According to r2SCAN+rVV10, C4H12Cu3N20 (P-1, #2) has a minimum nitrogen–hydrogen bond distance d_min of 1.02 Å, a minimum carbon–hydrogen bond distance d_min of 1.09 Å, a closest N–N contact distance of 1.14 Å, a minimum carbon–nitrogen bond distance d_min of 1.47 Å and a minimum copper–nitrogen bond distance d_min of 1.93 Å.
According to r²SCAN, ThOsSi3 (I4mm, #107) has a minimum osmium–silicon bond distance d_min of 2.35 Å and a minimum thorium–silicon bond distance d_min of 3.09 Å.
According to r2SCAN+rVV10, NaTl4Br5 (Immm) has a minimum sodium–bromine bond distance d_min of 2.97 Å and a minimum thallium–bromine bond distance d_min of 3.24 Å.
At the r²SCAN level, ordered LaMg1.5Zn1.5 (R3m, #160) shows a minimum magnesium–zinc bond distance d_min of 2.98 Å, a minimum lanthanum–zinc bond distance d_min of 3.01 Å and a closest Mg–Mg contact distance of 3.11 Å.
According to r2SCAN+rVV10, CeP2S6 (P42/m, #84) has a minimum phosphorus–sulfur bond distance d_min of 2.01 Å and a minimum cerium–sulfur bond distance d_min of 2.77 Å.
According to r²SCAN, Cs3Yb(SO4)3 (Cc, #9) has a minimum sulfur–oxygen bond distance d_min of 1.46 Å, a minimum ytterbium–oxygen bond distance d_min of 2.19 Å and a minimum cesium–oxygen bond distance d_min of 3.06 Å.
According to r²SCAN, Y4RhZn2Al (R-3m) has a minimum yttrium–rhodium bond distance d_min of 2.91 Å, a minimum yttrium–zinc bond distance d_min of 2.98 Å and a minimum yttrium–aluminum bond distance d_min of 3.11 Å.
According to r2SCAN+U+rVV10, MgV2I6 (C2/m, #12) has a minimum vanadium–iodine bond distance d_min of 2.86 Å and a minimum magnesium–iodine bond distance d_min of 2.91 Å.
According to r2SCAN+rVV10, Ba2SnS4 (Ama2, #40) has a minimum tin–sulfur bond distance d_min of 2.40 Å and a minimum barium–sulfur bond distance d_min of 3.00 Å.
At the r2SCAN+rVV10 level, moschelite (HgI) (I4/mmm, #139) shows a closest Hg–Hg contact distance of 2.61 Å and a minimum mercury–iodine bond distance d_min of 2.77 Å.
According to r²SCAN, Y2IrCu2 (C2/c, #15) has a closest Cu–Cu contact distance of 2.48 Å, a minimum iridium–copper bond distance d_min of 2.62 Å and a minimum yttrium–copper bond distance d_min of 2.86 Å.
According to r²SCAN, Cd2Zn2SF6 (Fd-3m, #227) has a minimum zinc–fluorine bond distance d_min of 2.06 Å and a minimum cadmium–sulfur bond distance d_min of 2.33 Å.
At the r²SCAN level, LaFe3Al2 (P6/mmm) shows a minimum iron–aluminum bond distance d_min of 2.58 Å and a minimum lanthanum–aluminum bond distance d_min of 3.05 Å.
According to r2SCAN+rVV10, PdIBr4 (P-1, #2) has a minimum palladium–bromine bond distance d_min of 2.47 Å and a minimum iodine–bromine bond distance d_min of 2.69 Å.
At the r²SCAN level, Ti4In2C (I41/amd) shows a minimum titanium–carbon bond distance d_min of 2.10 Å and a minimum titanium–indium bond distance d_min of 2.92 Å.
At the r2SCAN+rVV10 level, C24H28Nd2O26 (P-1, #2) shows a minimum hydrogen–oxygen bond distance d_min of 0.97 Å, a minimum hydrogen–carbon bond distance d_min of 1.08 Å, a minimum carbon–oxygen bond distance d_min of 1.26 Å, a closest C–C contact distance of 1.38 Å and a minimum neodymium–oxygen bond distance d_min of 2.39 Å.